Simulation summary

At the HSE06 with spin–orbit coupling level, the In0.3125Al0.4375Ga0.25N/GaN heterojunction, coherently strained to (0001)-oriented GaN shows a calculated band gap E_g of In0.3125Al0.4375Ga0.25N of 2.752 eV and a calculated band gap E_g of GaN of 3.223 eV.